Computed values

Calculations on Ni2CoTi3(PO4)6 (P1) with r²SCAN+U yield a 3d-projected electron count per Ni site in the occupied bands of 8.2, a mean energy of the filled nickel 3d states measured from the valence band edge of -4.28 eV, a 3d-projected electron count per Co site in the occupied bands of 7.2, a mean energy of the filled cobalt 3d states measured from the valence band edge of -2.18 eV, a 3d-projected electron count per Ti site in the occupied bands of 1.9 and a mean energy of the filled titanium 3d states measured from the valence band edge of -5.51 eV.
With r²SCAN+rVV10, we obtain for AgNpBr4 (P2/m) an energy above the convex hull of 74 meV/atom, an E_coh of 3.71 eV atom⁻¹, a density of 5.91 g/cm³ and a SOC-corrected formation energy of -1.337 eV atom⁻¹.
With DFT (r2SCAN), we obtain for Mg3PdCu2In3 (P-62m) an imaginary part of the interband dielectric function at 3 eV of 9.1 and an imaginary part of the interband dielectric function at 5 eV of 3.8.
With r²SCAN+rVV10, we obtain for Y3Bi2Te (P-3m1) a ΔHf of -1.30 eV atom⁻¹.
Calculations on MgCd4O5 (I-4) with DFT (r2SCAN) yield a ⟨V_Bader⟩(Mg) of 5.2 Å^3, a ⟨V_Bader⟩(Cd) of 17.4 Å^3 and a ⟨V_Bader⟩(O) of 15.6 Å^3.
With r²SCAN+rVV10, we obtain for C10H16N2O3S4 (C2/c) a nearest-neighbour H–O distance of 0.99 Å, a nearest-neighbour C–H distance of 1.09 Å, a nearest-neighbour C–N distance of 1.35 Å, a closest C–C contact distance of 1.36 Å and a nearest-neighbour C–S distance of 1.67 Å.
With DFT (r2SCAN), we obtain for La2ScAu2 (P4/mbm) a nearest-neighbour La–Au distance of 3.04 Å and a nearest-neighbour Sc–Au distance of 3.20 Å.
Calculations on Y3MgAu3In2 (Amm2) with DFT (r2SCAN) yield a PDOS(EF) of yttrium 4d orbitals per eV per atom of Y of 0.78, a PDOS(EF) of gold 5d orbitals per eV per atom of Au of 0.060, a PDOS(EF) of indium 5s orbitals per eV per atom of In of 0.028 and a PDOS(EF) of indium 5p orbitals per eV per atom of In of 0.46.
With DFT (r2SCAN), we obtain for Ca2In8Ga (P4/mmm) a ⟨V_Bader⟩(Ca) of 14.8 Å^3, a ⟨V_Bader⟩(In) of 29.3 Å^3 and a ⟨V_Bader⟩(Ga) of 20.6 Å^3.
With r²SCAN+rVV10 shifted to the HSE06 gap, we obtain for platinum(II) sulfate (Cc) a refractive index along c* at a wavelength of 589 nm of 1.77, a na(589 nm) of 1.97 and a b-axis refractive index at 589 nm of 1.97.
Calculations on Pd4Au3Sn2 (C2/m) with DFT (r2SCAN) yield a ΔHf of -0.32 eV atom⁻¹.
Calculations on BaRhZn2Ga (P4/mmm) with DFT (r2SCAN) yield an avg. Im ε_inter for λ from 800 to 2500 nm of 7.0.
With DFT (r2SCAN), we obtain for La3Ir4Ga2 (C2/m) (remark: metallic, and in good metals electrons carry most of the heat) a K/μ of 4.12, a vl of 3.65 km s⁻¹, a transverse wave speed cT of 1.56 km s⁻¹, a mean sound velocity vm of 1.76 km s⁻¹, a Debye temperature of 189 K and a minimum lattice contribution to the thermal conductivity of 0.49 W m⁻¹ K⁻¹.
With DFT (r2SCAN), we obtain for Mg2Ir2PdZn5 (P4/mbm) a mean atomic volume of 15.7 A^3/atom.
Calculations on C3H2AgN3O3 (P21/c) with r²SCAN+rVV10 yield an energy above the convex hull of 456 meV/atom, an E_coh of 4.69 eV atom⁻¹ and a density of 3.14 g/cm³.
With DFT (r2SCAN), we obtain for YZrZn17 (R3m) a main component Vzz of the EFG tensor at Y of 0.48 ×10²¹ V/m², a quadrupole asymmetry parameter for yttrium of 0.00, a main component Vzz of the EFG tensor at Zr of -0.25 ×10²¹ V/m², a quadrupole asymmetry parameter for zirconium of 0.00, a Zr quadrupolar coupling constant CQ (absolute value) of 1.07 MHz and a maximum zirconium nuclear quadrupole resonance (NQR) frequency of 0.320 MHz.